Calculated properties

Cu4 Nb5 Si4 [I4/m], Pb(Si) center, substituted fraction x = 1/12 / BEEF-vdW (remark: doubtful: it includes the strain energy of another functional's geometry) / ΔE_sub: 3.6 eV